Simulation summary

Crystal & Case & Functional & Remark & Reaction energy (from the separated reactants to the adsorbed products) [eV] & Reaction energy (from the separated reactants to the separated products) [eV] & Desorption energy of the gaseous product [eV] \\
\hline
amorphous HfO$_2$ with 6.7 OH/nm² & reaction O-H* + LaCp3 → O-La(C5H5)2* + CpH (LaCp3 = tris(cyclopentadienyl)lanthanum), 1.19 nm² cell & r²SCAN+rVV10 & not checked against measurements; one patch of a glass that a learned potential made & -1.75 & -1.22 & 0.53 \\